When Cl4LiNa2Rb (Cmcm, orthorhombic) is calculated with r2SCAN+rVV10 shifted to the HSE06 gap, the a-axis refractive index at 589 nm is 1.61, the b-axis refractive index at 589 nm is 1.61 and the RI at 589 nm (along c) is 1.60.
We ran r2SCAN+U shifted to the HSE06 gap on CoF5La (C2/c, monoclinic) and found that its b-axis refractive index at 589 nm is 1.49, its RI at 589 nm (along c) is 1.49 and its RI (589 nm, ⊥ bc plane) is 1.52.
When rhombohedral antimony triiodide (R-3, rhombohedral) is calculated with r2SCAN+rVV10 shifted to the HSE06 gap, the ordinary-ray index of refraction at a wavelength of 589 nm is 3.36 and the RI at 589 nm (along c) is 3.16. When SbI3 (R-3) is measured, the refractive index is 2.78 (in the basal plane, lithium light) and the refractive index is 2.36 (at 671 nm, along c).
When Bi4Se3Te3 (R3m, rhombohedral) is calculated with r2SCAN+rVV10 shifted to the HSE06 gap, the ordinary-ray index of refraction at a wavelength of 589 nm is 6.83 and the RI at 589 nm (along c) is 5.54.
We ran r2SCAN+U+rVV10 shifted to the HSE06 gap on C6H10BaNiO11 (Cc) and found that its RI at 589 nm (vibration direction 24° from a) is 1.55, its b-axis refractive index at 589 nm is 1.63 and its refractive index (589 nm, 25° from c) is 1.66.
When Br8Ca2NaSb (P2/m, monoclinic) is calculated with r2SCAN+rVV10 shifted to the HSE06 gap, the RI at 589 nm (vibration direction 26° from a) is 2.11, the b-axis refractive index at 589 nm is 2.13 and the refractive index (589 nm, 26° from c) is 2.13.
We ran r2SCAN shifted to the HSE06 gap on LiInSiO4 (Pnma) and found that its a-axis refractive index at 589 nm is 1.75, its b-axis refractive index at 589 nm is 1.74 and its RI at 589 nm (along c) is 1.74.
When Cl4Cs2O2Re (I4/mmm, tetragonal) is calculated with r2SCAN+rVV10 shifted to the HSE06 gap, the ordinary-ray index of refraction at a wavelength of 589 nm is 1.99 and the RI at 589 nm (along c) is 2.03.
When Br6InNpPb (P-31c, trigonal) is calculated with r2SCAN+rVV10 shifted to the HSE06 gap, the ordinary-ray index of refraction at a wavelength of 589 nm is 2.01 and the RI at 589 nm (along c) is 2.00.
We ran r2SCAN+rVV10 shifted to the HSE06 gap on C4H18N2O9P2Zn (P-1, triclinic) and found that its RI at 589 nm (vibration direction 46° from a) is 1.54, its refractive index (589 nm, 43° from c) is 1.56 and its n(589 nm) at 34° from the b axis is 1.56.
When LiYAsH (P4/nmm) is calculated with r2SCAN shifted to the HSE06 gap, the ordinary-ray index of refraction at a wavelength of 589 nm is 4.34 and the RI at 589 nm (along c) is 5.96.
We ran r2SCAN shifted to the HSE06 gap on lithium monophosphide (P2_1/c, monoclinic) and found that its RI at 589 nm (vibration direction 41° from a) is 3.38, its refractive index (589 nm, 13° from c) is 3.59 and its b-axis refractive index at 589 nm is 3.85.
When O24P6Sn2TiV3 (P1, triclinic) is calculated with r2SCAN+U shifted to the HSE06 gap, the refractive index at 589 nm for light polarized nearly perpendicular to the ab plane is 1.17, the RI at 589 nm (vibration direction 39° from a) is 1.35 and the n(589 nm) at 10° from the b axis is 1.88.
When HgI6K2U (R3, rhombohedral) is calculated with r2SCAN+U shifted to the HSE06 gap, the ordinary-ray index of refraction at a wavelength of 589 nm is 2.08 and the RI at 589 nm (along c) is 2.10.
When SrN (C2/m) is calculated with r2SCAN shifted to the HSE06 gap, the b-axis refractive index at 589 nm is 2.06, the refractive index (589 nm, 18° from c) is 2.42 and the RI at 589 nm (vibration direction 22° from a) is 2.96.
When CaInP (Pnma) is calculated with r2SCAN+rVV10 shifted to the HSE06 gap, the a-axis refractive index at 589 nm is 4.03, the b-axis refractive index at 589 nm is 4.97 and the RI at 589 nm (along c) is 4.82.